Calculated properties

We ran r²SCAN on NbVCrFe (space group F-43m) and found that its imaginary part of the dielectric constant due to interband transitions at 0.5 eV is 66, its imaginary part of the dielectric constant due to interband transitions at 0.75 eV is 43, its imaginary part of the dielectric constant due to interband transitions at 1 eV is 48, its imaginary part of the dielectric constant due to interband transitions at 1.25 eV is 43, its imaginary part of the dielectric constant due to interband transitions at 1.5 eV is 30 and its imaginary part of the dielectric constant due to interband transitions at 2 eV is 26.
We ran r²SCAN on CsMnO4 (cesium permanganate) (space group Pnma) and found that its electric field gradient (EFG) V_zz at cesium nuclei is -3.56 ×10²¹ V/m², its η_Q(Cs) is 0.78, its magnitude of the Cs quadrupole coupling constant is 0.296 MHz, its maximum cesium nuclear quadrupole resonance (NQR) frequency is 0.059 MHz, its electric field gradient (EFG) V_zz at manganese nuclei is -0.68 ×10²¹ V/m² and its η_Q(Mn) is 0.39.